Simulation summary

We ran AM05 on Ba2V2Se2OF2 (I4/mmm) (+1.5% uniaxial strain along [100]) (remark: not the ground state; doubtful) and found that its strain energy is 1.560 meV per atom and its uniaxial tensile stress (negative in compression) is 1.623 GPa. We ran r²SCAN on AlIn<sub>3</sub>P<sub>3</sub>As (No. 38) (+2.4% biaxial strain parallel to (010)) and found that its strain energy is 12.32 meV per atom and its average in-plane stress (σ<sub>xx</sub> + σ<sub>yy</sub>)/2 (tensile > 0) is 3.220 GPa. When wurtzite boron phosphide (uniaxial strain ε = -1.6% along [11-20]) is calculated with GFN1-xTB (tight binding), the strain energy is 3.376 meV per atom and the uniaxial tensile stress (negative in compression) is -5.709 GPa. When CuAu-ordered AlGaAs<sub>2</sub> (No. 115) (-2.25% biaxial strain parallel to (100)) is calculated with PET-OMat-S (machine-learned potential), the strain energy is 10.30 meV per atom and the average in-plane stress (σ<sub>xx</sub> + σ<sub>yy</sub>)/2 (tensile > 0) is -3.159 GPa. When β-TaNO (-2% biaxial strain parallel to (001)) is calculated with r²SCAN, the strain energy is 16.06 meV per atom and the average in-plane stress (σ<sub>xx</sub> + σ<sub>yy</sub>)/2 (tensile > 0) is -12.36 GPa. When AlCa<sub>3</sub>O (No. 221) (uniaxial strain ε = -1% along [110]) is calculated with AM05 (remark: doubtful: the k-mesh, or the interpolation on it, may be too coarse), the strain energy is 0.729 meV per atom and the uniaxial tensile stress (negative in compression) is -0.926 GPa. When In<sub>5</sub>P<sub>4</sub>Sb (No. 8) (uniaxial strain ε = +1% along [100]) is calculated with PET-OMAD-S+D3(BJ) (machine-learned potential), the strain energy is 0.675 meV per atom and the uniaxial tensile stress (negative in compression) is 0.853 GPa. When In<sub>2</sub>AgCuSe<sub>2</sub>Te<sub>2</sub> (No. 1) (under +1.5% shear between [010] and [100]) is calculated with GGA-PBEsol, the strain energy is 0.476 meV per atom and the shearing stress is 0.360 GPa. We ran r²SCAN on Rb3NbSeTe3 (R3m) (+1.2% biaxial strain in the (0001) plane) and found that its strain energy is 0.704 meV per atom and its average in-plane stress (σ<sub>xx</sub> + σ<sub>yy</sub>)/2 (tensile > 0) is 0.227 GPa. We ran GFN1-xTB (tight binding) on AlAs (P42/mnm) (-3.6% uniaxial strain along [110]) and found that its strain energy is 4.602 meV per atom and its uniaxial tensile stress (negative in compression) is -1.661 GPa. When Ca<sub>4</sub>AsSbO (No. 107) (+0.8% biaxial strain parallel to (100)) is calculated with r²SCAN, the strain energy is 1.124 meV per atom and the average in-plane stress (σ<sub>xx</sub> + σ<sub>yy</sub>)/2 (tensile > 0) is 0.908 GPa. We ran PET-MAD-S 1.6 (machine-learned potential) on Zn<sub>2</sub>MgSrF<sub>8</sub> (No. 65) (+2.4% biaxial strain parallel to (001)) and found that its strain energy is 6.478 meV per atom and its average in-plane stress (σ<sub>xx</sub> + σ<sub>yy</sub>)/2 (tensile > 0) is 3.216 GPa. When Mo<sub>2</sub>WSe<sub>2</sub>Te<sub>4</sub> (No. 156) (-2% biaxial strain parallel to (0001)) is calculated with r2SCAN+rVV10+SOC, the strain energy is 11.19 meV per atom and the average in-plane stress (σ<sub>xx</sub> + σ<sub>yy</sub>)/2 (tensile > 0) is -3.762 GPa. We ran PET-OMAD-S (machine-learned potential) on AlGa<sub>2</sub>P<sub>2</sub>As (No. 44) (+3% equibiaxial strain in (010), other strain components zero) and found that its strain energy is 20.18 meV per atom and its average in-plane stress (σ<sub>xx</sub> + σ<sub>yy</sub>)/2 (tensile > 0) is 4.814 GPa. When MgBaPH (No. 186) (-3% equibiaxial strain in (0001), other strain components zero) is calculated with PET-OMAD-S+D3(BJ) (machine-learned potential), the strain energy is 16.46 meV per atom and the average in-plane stress (σ<sub>xx</sub> + σ<sub>yy</sub>)/2 (tensile > 0) is -4.458 GPa. When monoclinic Cu<sub>2</sub>SiS<sub>3</sub> (+3% biaxial strain parallel to (001)) is calculated with r²SCAN, the strain energy is 16.50 meV per atom and the average in-plane stress (σ<sub>xx</sub> + σ<sub>yy</sub>)/2 (tensile > 0) is 4.831 GPa. We ran r²SCAN on wurtzite ZnO (P63mc) (+4.5% shear strain between [0001] and [11-20]) and found that its strain energy is 2.901 meV per atom and its shearing stress is 1.712 GPa. When Al<sub>2</sub>GaBP<sub>4</sub> (No. 156) (+0.5% biaxial strain parallel to (0001)) is calculated with SevenNet-0+D3(BJ) (machine-learned potential), the strain energy is 0.455 meV per atom and the average in-plane stress (σ<sub>xx</sub> + σ<sub>yy</sub>)/2 (tensile > 0) is 0.819 GPa. When SnGe (P-6m2) (-0.75% uniaxial strain along [0001]) is calculated with PET-OMat-S (machine-learned potential), the strain energy is 0.463 meV per atom and the uniaxial tensile stress (negative in compression) is -0.669 GPa. We ran PET-MAD-S 1.6 (machine-learned potential) on ZnMgO<sub>2</sub> (No. 160) (+2% equibiaxial strain in (0001), other strain components zero) and found that its strain energy is 9.477 meV per atom and its average in-plane stress (σ<sub>xx</sub> + σ<sub>yy</sub>)/2 (tensile > 0) is 6.085 GPa. We ran r²SCAN on ZnMgLi<sub>2</sub>N<sub>2</sub> (No. 160) (under +1.5% shear between [11-20] and [1-100]) and found that its strain energy is 0.635 meV per atom and its shearing stress is 1.374 GPa. We ran SevenNet-0 (machine-learned potential) on AlCr<sub>2</sub>B (No. 194) (uniaxial strain ε = +0.8% along [11-20]) and found that its strain energy is 0.256 meV per atom and its uniaxial tensile stress (negative in compression) is 0.938 GPa. When PtSSe (No. 166) (under +1.8% shear between [1-100] and [0001]) is calculated with rVV10, the strain energy is 0.209 meV per atom and the shearing stress is 0.162 GPa. When Al<sub>5</sub>GaN<sub>5</sub>P (No. 156) (+2% biaxial strain parallel to (0001)) is calculated with GGA-PBEsol (remark: doubtful), the strain energy is 8.967 meV per atom.